DFT results

one-shot HSE06 on r²SCAN+rVV10 orbitals and geometries run on freestanding HfO2 membrane with (011) faces and 8 cation layers, derived from the polar oIII polymorph (Pca2_1), polar axis along c, each face with 1 × (2 N substituted for 3 O) per 37 Å² surface cell (remark: this method missed its lab check; the k-mesh can miss a band edge) finished: ionisation energy from the bulk band edge (polarisation's positive face) = 6.57 eV, IP (bulk VBM, P⁻ surface) = 7.73 eV
LAK on r²SCAN geometries run on amorphous In-Ga-Zn-O (In:Ga:Zn = 3:1:2), Zn atom (bonded to 4 O; 2.99 Å from the defect) at interstitial H (charge -1; as a hydroxyl; nearest metals Zn at 2.3 Å, Zn at 2.5 Å, In at 2.8 Å, In at 2.8 Å and Zn at 2.9 Å) (remark: such values missed their lab check; a learned potential made the glass; it may ionize in a larger cell; metals trap two of the electrons, and in HSE06 such forms are almost never as stable as charge +1) finished: ⁶⁷Zn quadrupole coupling constant (C_Q) = -9.5 MHz
r²SCAN+rVV10 run on α-cristobalite SiO2(101) surface with 4.9 single silanol groups per nm², band of the Mo-O stretch of O bonded to Mo and Si (mixed with the Si-O stretch of O bonded to Mo and Si; one mode per cell) at the reacting site after the step O-MoCl4* + H2O + H2O → O-MoCl3(OH)* + HCl + H2O (earlier: MoCl5 binds at O-H and loses Cl as HCl), in-plane cell area of 1.6 nm² (remark: the product may have lower forms) finished: avg. bond length (stretching bonds) = 1.800 Å, axial component of the bond's Cartesian interatomic force constant = 28.4 eV/Å², band composition (share of the assigned motion) = 51 %
CCSD(T)//ωB97X-D3(BJ) run on Al(SiCl3)Cl⁺ + Cl + 2e⁻ channel in electron ionization of gaseous Al(SiCl3)Cl2 (remark: not checked against measurements) finished: 0 K thermochemical threshold energy = 12.13 eV